First-principles data

When AcO6PuSc [P-31c, trigonal] is calculated with DFT-r2SCAN, the first-neighbor distance r(Pu–O) is 2.06 Å, the first-neighbor distance r(Sc–O) is 2.11 Å and the first-neighbor distance r(Ac–O) is 2.55 Å.
When Br5Ca2Li [Cmcm, orthorhombic] is calculated with r²SCAN+rVV10, the first-neighbor distance r(Li–Br) is 2.56 Å and the first-neighbor distance r(Ca–Br) is 2.81 Å.
When Cr6P4Ti [P-6m2, hexagonal] is calculated with DFT-r2SCAN, the first-neighbor distance r(Cr–P) is 2.29 Å and the first-neighbor distance r(Ti–P) is 2.65 Å.
We ran DFT-r2SCAN on Al5La2Ni5 [Pm, monoclinic] and found that its first-neighbor distance r(Ni–Al) is 2.44 Å, its shortest Ni–Ni bond length is 2.52 Å and its first-neighbor distance r(La–Ni) is 2.74 Å.
We ran DFT-r2SCAN on RhSiZr2 [Pmc21, orthorhombic] and found that its first-neighbor distance r(Rh–Si) is 2.57 Å, its first-neighbor distance r(Zr–Rh) is 2.73 Å and its first-neighbor distance r(Zr–Si) is 2.76 Å.
When VNi6Zn5 [Cmmm] is calculated with DFT-r2SCAN, the first-neighbor distance r(V–Ni) is 2.43 Å and the first-neighbor distance r(Ni–Zn) is 2.44 Å.
When PdPt2Rh4 [R-3m, rhombohedral] is calculated with DFT-r2SCAN, the shortest Rh–Rh bond length is 2.65 Å, the shortest Pd–Pd bond length is 2.73 Å and the shortest Pt–Pt bond length is 2.73 Å.
When Ca4Au3Sn [R-3m] is calculated with DFT-r2SCAN, the first-neighbor distance r(Ca–Au) is 3.10 Å and the first-neighbor distance r(Ca–Sn) is 3.20 Å.
When Ba2Sr5Ca6 [Pbam] is calculated with DFT-r2SCAN, the shortest Ca–Ca bond length is 3.71 Å, the first-neighbor distance r(Sr–Ca) is 3.76 Å and the first-neighbor distance r(Ba–Ca) is 4.07 Å.
We ran r²SCAN+rVV10 on RbHgBrCl2 [Cmcm] and found that its first-neighbor distance r(Hg–Cl) is 2.41 Å, its first-neighbor distance r(Hg–Br) is 3.10 Å and its first-neighbor distance r(Rb–Cl) is 3.22 Å.
We ran r²SCAN+rVV10 on C6H3I3 [P212121, orthorhombic] and found that its first-neighbor distance r(C–H) is 1.08 Å, its shortest C–C bond length is 1.39 Å and its first-neighbor distance r(C–I) is 2.10 Å.
When BiMnO4 [P2/c, monoclinic] is calculated with r²SCAN+U, the first-neighbor distance r(Mn–O) is 1.86 Å and the first-neighbor distance r(Bi–O) is 2.10 Å.